Q: What does r2SCAN + SOC give for RbGe₂Cl₅ [Cmcm]?
A: The valence-band spin splitting is 0.00 meV, the α (VB spin splitting) is 0.00 eV Å, the conduction-band spin splitting is 0.00 meV and the spin-splitting strength α in the conduction band is 0.00 eV Å.

Measurements on MgF2 (P42/mnm) find a refractive index of 1.384 (at 460 nm, in the basal plane) and a refractive index of 1.3895 (sellaite, at 589 nm, along c).
Q: What does r2SCAN shifted to the HSE06 gap give for rutile MgF2 [P42/mnm]?
A: The refractive index at 589 nm (E ⊥ c) is 1.37 and the nc(589 nm) is 1.39.